Relaxed structures from a DFT study of NO adsorbed on Mo(110) precovered with 8.9 Cl per nm²

They can include metastable forms and reference structures, such as a clean host or a free molecule. Learned potentials proposed many of the starting structures, and made any amorphous part.

A slab (Cl10Mo64NO), relaxed in rev-vdW-DF2 with the first 32 atoms held:
76
Lattice="10.9074 0 0 -3.6358 10.2836 0 0 0 22.5" pbc="T T F"
Mo 0 0 6
Mo 2.727 0 6
Mo 5.454 0 6
Mo 8.181 0 6
Mo -0.909 2.571 6
Mo 1.818 2.571 6
Mo 4.545 2.571 6
Mo 7.272 2.571 6
Mo -1.818 5.142 6
Mo 0.909 5.142 6
Mo 3.636 5.142 6
Mo 6.363 5.142 6
Mo -2.727 7.713 6
Mo 0 7.713 6
Mo 2.727 7.713 6
Mo 5.454 7.713 6
Mo 0.909 1.285 8.226
Mo 3.636 1.285 8.226
Mo 6.363 1.285 8.226
Mo 9.089 1.285 8.226
Mo 0 3.856 8.226
Mo 2.727 3.856 8.226
Mo 5.454 3.856 8.226
Mo 8.181 3.856 8.226
Mo -0.909 6.427 8.226
Mo 1.818 6.427 8.226
Mo 4.545 6.427 8.226
Mo 7.272 6.427 8.226
Mo -1.818 8.998 8.226
Mo 0.909 8.998 8.226
Mo 3.636 8.998 8.226
Mo 6.363 8.998 8.226
Mo 5.447 0.004 10.4
Mo 8.178 0.001 10.378
Mo 7.267 2.576 10.401
Mo 9.99 2.567 10.445
Mo 9.086 5.144 10.394
Mo -0.003 7.716 10.394
Mo 2.728 7.722 10.445
Mo 1.82 2.564 10.521
Mo 4.548 2.568 10.483
Mo 3.644 5.142 10.521
Mo 0.898 5.15 10.459
Mo 6.372 5.15 10.489
Mo -2.719 7.707 10.509
Mo 5.479 7.687 10.52
Mo -3.604 10.268 10.52
Mo -0.914 10.272 10.49
Mo 6.521 1.173 12.502
Mo 8.203 3.892 12.52
Mo -0.926 6.44 12.511
Mo 0.884 8.966 12.519
Mo 0.898 1.314 12.639
Mo 9.114 1.266 12.643
Mo 2.718 3.863 12.64
Mo 4.514 6.429 12.639
Mo 3.663 8.982 12.644
Mo 6.259 9.073 12.568
Mo -0.006 3.845 12.719
Mo 1.827 6.435 12.718
Mo 3.697 1.304 12.786
Mo 5.458 3.792 12.785
Mo 7.303 6.365 12.859
Mo -1.748 8.99 12.859
N 3.984 2.969 14.057
Cl 5.26 0.167 14.468
Cl 7.05 2.697 14.467
Cl 2.13 0.527 14.633
Cl -0.55 2.095 14.624
Cl 1.468 4.747 14.612
Cl 8.894 5.283 14.561
Cl 5.668 5.529 14.631
Cl 3.296 7.533 14.625
Cl -0.198 7.851 14.56
Cl 7.362 8.292 14.601
O 3.993 2.962 15.309

A slab (Cl10Mo64NO), relaxed in rev-vdW-DF2 with the first 32 atoms held:
76
Lattice="10.9074 0 0 -3.6358 10.2836 0 0 0 22.5" pbc="T T F"
Mo 0 0 6
Mo 2.727 0 6
Mo 5.454 0 6
Mo 8.181 0 6
Mo -0.909 2.571 6
Mo 1.818 2.571 6
Mo 4.545 2.571 6
Mo 7.272 2.571 6
Mo -1.818 5.142 6
Mo 0.909 5.142 6
Mo 3.636 5.142 6
Mo 6.363 5.142 6
Mo -2.727 7.713 6
Mo 0 7.713 6
Mo 2.727 7.713 6
Mo 5.454 7.713 6
Mo 0.909 1.285 8.226
Mo 3.636 1.285 8.226
Mo 6.363 1.285 8.226
Mo 9.089 1.285 8.226
Mo 0 3.856 8.226
Mo 2.727 3.856 8.226
Mo 5.454 3.856 8.226
Mo 8.181 3.856 8.226
Mo -0.909 6.427 8.226
Mo 1.818 6.427 8.226
Mo 4.545 6.427 8.226
Mo 7.272 6.427 8.226
Mo -1.818 8.998 8.226
Mo 0.909 8.998 8.226
Mo 3.636 8.998 8.226
Mo 6.363 8.998 8.226
Mo -0.002 7.706 10.349
Mo 7.285 2.579 10.372
Mo -1.812 5.152 10.405
Mo 8.174 7.709 10.446
Mo -0.912 10.277 10.449
Mo 1.808 10.269 10.384
Mo 8.18 0.013 10.479
Mo -0.907 2.572 10.486
Mo 4.553 2.572 10.45
Mo 0.908 5.127 10.459
Mo 3.633 5.142 10.54
Mo 6.364 5.15 10.453
Mo 2.725 7.708 10.46
Mo 10.89 0.012 10.558
Mo 1.813 2.57 10.563
Mo 5.454 7.714 10.563
Mo 6.38 1.313 12.535
Mo 8.15 3.816 12.484
Mo -0.865 6.48 12.48
Mo 0.874 8.943 12.513
Mo 3.752 1.227 12.742
Mo 0.928 1.276 12.655
Mo 2.737 3.848 12.658
Mo 5.432 3.842 12.663
Mo 4.544 6.428 12.658
Mo 1.772 6.467 12.674
Mo -1.76 8.96 12.662
Mo 6.371 8.993 12.654
Mo 9.046 1.293 12.816
Mo -0.086 3.912 12.801
Mo 7.341 6.37 12.774
Mo 3.543 9.085 12.757
N 1.802 10.233 13.886
Cl 7.423 2.441 14.528
Cl -1.701 5.249 14.479
Cl 2.283 0.301 14.554
Cl -0.279 2.163 14.639
Cl 4.031 2.905 14.603
Cl 1.479 4.788 14.595
Cl 5.819 5.532 14.618
Cl 3.192 7.36 14.562
Cl 7.699 8.1 14.589
Cl 5.081 9.826 14.624
O 1.765 10.196 15.149

A slab (Cl10Mo64NO), relaxed in rev-vdW-DF2 with the first 32 atoms held:
76
Lattice="10.9074 0 0 -3.6358 10.2836 0 0 0 22.5" pbc="T T F"
Mo 0 0 6
Mo 2.727 0 6
Mo 5.454 0 6
Mo 8.181 0 6
Mo -0.909 2.571 6
Mo 1.818 2.571 6
Mo 4.545 2.571 6
Mo 7.272 2.571 6
Mo -1.818 5.142 6
Mo 0.909 5.142 6
Mo 3.636 5.142 6
Mo 6.363 5.142 6
Mo -2.727 7.713 6
Mo 0 7.713 6
Mo 2.727 7.713 6
Mo 5.454 7.713 6
Mo 0.909 1.285 8.226
Mo 3.636 1.285 8.226
Mo 6.363 1.285 8.226
Mo 9.089 1.285 8.226
Mo 0 3.856 8.226
Mo 2.727 3.856 8.226
Mo 5.454 3.856 8.226
Mo 8.181 3.856 8.226
Mo -0.909 6.427 8.226
Mo 1.818 6.427 8.226
Mo 4.545 6.427 8.226
Mo 7.272 6.427 8.226
Mo -1.818 8.998 8.226
Mo 0.909 8.998 8.226
Mo 3.636 8.998 8.226
Mo 6.363 8.998 8.226
Mo 5.444 0.004 10.359
Mo 7.267 2.576 10.425
Mo 9.086 5.141 10.357
Mo -0.007 7.72 10.423
Mo 2.704 7.717 10.397
Mo 4.543 10.277 10.432
Mo 1.826 2.555 10.529
Mo 4.548 2.576 10.483
Mo 9.989 2.573 10.467
Mo 3.642 5.144 10.484
Mo 6.377 5.138 10.494
Mo 0.903 5.169 10.457
Mo -2.721 7.704 10.518
Mo 5.49 7.692 10.519
Mo -3.624 10.282 10.544
Mo -0.909 10.27 10.486
Mo 6.353 1.175 12.489
Mo 8.23 3.963 12.538
Mo -1.059 6.292 12.518
Mo 2.717 3.906 12.637
Mo 4.417 6.496 12.569
Mo 3.703 8.968 12.616
Mo 6.338 9.014 12.643
Mo 1.095 9.082 12.551
Mo 0.895 1.305 12.652
Mo 9.04 1.301 12.725
Mo 0.027 3.836 12.691
Mo 1.771 6.464 12.664
Mo 3.673 1.351 12.834
Mo 5.444 3.84 12.779
Mo -1.68 9.005 12.762
Mo 7.208 6.382 12.904
N 3.922 2.967 14.08
Cl -0.006 7.727 14.339
Cl 7.081 2.69 14.39
Cl 5.194 0.233 14.571
Cl 2.118 0.474 14.637
Cl -0.457 2.243 14.609
Cl 1.576 4.881 14.621
Cl 8.785 5.315 14.627
Cl 5.444 5.662 14.628
Cl 7.588 8.208 14.619
Cl 4.893 9.784 14.636
O 4 3.023 15.327

A slab (Cl10Mo64NO), relaxed in rev-vdW-DF2 with the first 32 atoms held:
76
Lattice="10.9074 0 0 -3.6358 10.2836 0 0 0 22.5" pbc="T T F"
Mo 0 0 6
Mo 2.727 0 6
Mo 5.454 0 6
Mo 8.181 0 6
Mo -0.909 2.571 6
Mo 1.818 2.571 6
Mo 4.545 2.571 6
Mo 7.272 2.571 6
Mo -1.818 5.142 6
Mo 0.909 5.142 6
Mo 3.636 5.142 6
Mo 6.363 5.142 6
Mo -2.727 7.713 6
Mo 0 7.713 6
Mo 2.727 7.713 6
Mo 5.454 7.713 6
Mo 0.909 1.285 8.226
Mo 3.636 1.285 8.226
Mo 6.363 1.285 8.226
Mo 9.089 1.285 8.226
Mo 0 3.856 8.226
Mo 2.727 3.856 8.226
Mo 5.454 3.856 8.226
Mo 8.181 3.856 8.226
Mo -0.909 6.427 8.226
Mo 1.818 6.427 8.226
Mo 4.545 6.427 8.226
Mo 7.272 6.427 8.226
Mo -1.818 8.998 8.226
Mo 0.909 8.998 8.226
Mo 3.636 8.998 8.226
Mo 6.363 8.998 8.226
Mo 7.266 2.557 10.339
Mo -1.807 5.154 10.402
Mo -2.715 7.699 10.398
Mo 0.017 7.706 10.371
Mo -0.913 10.279 10.435
Mo 1.81 10.28 10.422
Mo 8.17 0.006 10.488
Mo 10.875 0.028 10.509
Mo 1.815 2.57 10.541
Mo 4.544 2.561 10.458
Mo 9.988 2.573 10.509
Mo 0.911 5.145 10.496
Mo 3.623 5.143 10.544
Mo 6.377 5.147 10.457
Mo 2.727 7.717 10.511
Mo 5.436 7.72 10.505
Mo 6.436 1.379 12.509
Mo 8.135 3.784 12.486
Mo 0.843 8.912 12.515
Mo 0.935 1.263 12.649
Mo 4.576 6.42 12.629
Mo -0.926 6.504 12.571
Mo 6.452 8.914 12.584
Mo -1.858 9.039 12.563
Mo 3.655 1.225 12.74
Mo 2.75 3.822 12.661
Mo 5.486 3.87 12.69
Mo 7.271 6.483 12.729
Mo 9.054 1.313 12.834
Mo 0.027 3.951 12.848
Mo 1.734 6.397 12.823
Mo 3.594 9.071 12.775
N -1.624 4.86 13.743
O -2.123 6.091 14.243
Cl 1.948 10.229 14.409
Cl 2.136 0.147 14.614
Cl -0.261 2.163 14.621
Cl 7.518 2.416 14.602
Cl 4.077 2.879 14.606
Cl 5.918 5.554 14.599
Cl 3.382 7.301 14.586
Cl 0.309 7.561 14.594
Cl 5.374 9.707 14.623
Cl 1.56 4.685 14.689

A slab (Cl10Mo64), relaxed in rev-vdW-DF2 with the first 32 atoms held:
74
Lattice="10.9074 0 0 -3.6358 10.2836 0 0 0 22.5" pbc="T T F"
Mo 0 0 6
Mo 2.727 0 6
Mo 5.454 0 6
Mo 8.181 0 6
Mo -0.909 2.571 6
Mo 1.818 2.571 6
Mo 4.545 2.571 6
Mo 7.272 2.571 6
Mo -1.818 5.142 6
Mo 0.909 5.142 6
Mo 3.636 5.142 6
Mo 6.363 5.142 6
Mo -2.727 7.713 6
Mo 0 7.713 6
Mo 2.727 7.713 6
Mo 5.454 7.713 6
Mo 0.909 1.285 8.226
Mo 3.636 1.285 8.226
Mo 6.363 1.285 8.226
Mo 9.089 1.285 8.226
Mo 0 3.856 8.226
Mo 2.727 3.856 8.226
Mo 5.454 3.856 8.226
Mo 8.181 3.856 8.226
Mo -0.909 6.427 8.226
Mo 1.818 6.427 8.226
Mo 4.545 6.427 8.226
Mo 7.272 6.427 8.226
Mo -1.818 8.998 8.226
Mo 0.909 8.998 8.226
Mo 3.636 8.998 8.226
Mo 6.363 8.998 8.226
Mo 5.439 0 10.424
Mo 8.169 0.009 10.431
Mo 7.266 2.585 10.423
Mo 9.993 2.574 10.43
Mo 0.907 5.143 10.399
Mo -1.819 5.159 10.422
Mo -2.714 7.704 10.414
Mo -0.016 7.708 10.422
Mo 2.722 7.717 10.43
Mo 0.006 0.002 10.498
Mo 2.725 0.008 10.491
Mo 4.548 2.569 10.528
Mo 6.355 5.141 10.49
Mo 5.454 7.707 10.498
Mo 1.84 2.556 10.553
Mo 3.658 5.126 10.553
Mo 8.182 3.823 12.503
Mo -0.884 6.409 12.536
Mo 0.942 9.007 12.503
Mo 9.048 1.221 12.646
Mo 0.871 1.285 12.633
Mo 6.351 1.295 12.597
Mo -0.051 3.928 12.64
Mo 1.733 6.452 12.639
Mo 4.532 6.464 12.633
Mo 6.444 8.943 12.589
Mo 3.684 9.061 12.648
Mo 2.684 3.887 12.653
Mo 7.274 6.483 12.703
Mo -1.87 8.977 12.703
Mo 3.666 1.236 12.87
Mo 5.511 3.848 12.872
Cl -0.482 2.288 14.515
Cl 3.136 7.405 14.514
Cl 5.166 0.052 14.574
Cl 1.983 0.282 14.625
Cl 7.126 2.824 14.574
Cl 1.269 4.888 14.585
Cl 5.848 5.751 14.626
Cl -1.921 7.142 14.614
Cl 5.285 9.76 14.604
Cl 3.87 3.048 14.662
